Q: What does r2SCAN give for Al8Cr4Y [I4/mmm]?
A: The T_N is 1740 K and the maximum spin wave speed c_max is 130 km s⁻¹.

Q: What does HSE06 with a spin-orbit shift give for 1L-Bi2Te2Se/1L-GaTe?
A: The calculated E_g(GaTe) is 2.105 eV and the calculated E_g(Bi2Te2Se) is 0.506 eV.

Task: estimate the r2SCAN+rVV10 shifted to the HSE06 gap result for LiCl2 [P-1].
Answer: V_d 23

Task: estimate the r2SCAN result for a-Al0.9La0.1O1.5 on top of GaN (remark: a learned potential made the glass).
Answer: volumetric mass density of the gate dielectric 3.393 g/cm³ and optical permittivity of the dielectric 2.827

Task: estimate the r2SCAN with HSE06 band edges result for interstitial Ca in Ca2B6O11 [P21/c] (in the growth that favours it most).
Answer: E_form at the VBM (q = +1) 0.12 eV

Q: What does r2SCAN give for BaMg2OsH8 [P42/mmc]?
A: The V_zz at the Os nucleus is -12.9 ×10²¹ V/m², the asymmetry parameter η of the Os EFG tensor is 0.00, the Os NQCC (absolute value) is 268 MHz and the maximum osmium nuclear quadrupole resonance (NQR) frequency is 134 MHz.

Task: estimate the r2SCAN + SOC result for HfGeTe [P4/nmm] (remark: The undoped crystal's own electrons and holes change the coefficient by 10 μV/K or more up to 10²¹ per cm³ at 300 K, up to 10²¹ at 600 K and up to 10²¹ at 900 K, and the second set's often at heavier doping and lower temperature too. Those values, of which some even have their sign reversed, hang on the overlap, and on giving electrons and holes the same relaxation time. r2SCAN can close a real gap. HSE06 gives these bands no gap).
Answer: undoped Seebeck coefficient α at 300 K (scattering rate ∝ DOS) 6 uV/K and undoped Seebeck coefficient α at 600 K (scattering rate ∝ DOS) 11 uV/K

Task: estimate the r2SCAN+rVV10 result for SiO2(100) (I-42d) deposited on rhombohedral BaSnF6(01-12).
Answer: work per unit area to separate the interface into two free surfaces 1.38 J/m2 and interface dipole -0.33 eV